Computed values

r2SCAN meta-GGA predicts that tetragonal Rh₅NpCaP₂ [P4/mmm] has an unsigned on-site spin magnetic moment (Np, w/ SOC) of 2.62 μB.

r2SCAN+U gives monoclinic PuAgRbCl₅ [C2/c] an unsigned on-site spin magnetic moment (Pu, w/ SOC) of 4.57 μB and a net spin moment with SOC of 4.86 μB per formula unit.

r2SCAN meta-GGA gives orthorhombic Pt₂Ni₃Fe₃ [Pmmm] an unsigned on-site spin magnetic moment (Ni, w/ SOC) of 0.85 μB, an unsigned on-site spin magnetic moment (Pt, w/ SOC) of 0.37 μB and a net spin moment with SOC of 12.24 μB per formula unit.

r2SCAN+U gives monoclinic EuCmZrVO₆ [Cm] an unsigned on-site spin magnetic moment (Eu, w/ SOC) of 6.49 μB, a size of the spin moment μS per curium atom with spin-orbit interaction included of 6.18 μB, an unsigned on-site spin magnetic moment (V, w/ SOC) of 1.65 μB and a net spin moment with SOC of 2.14 μB per formula unit.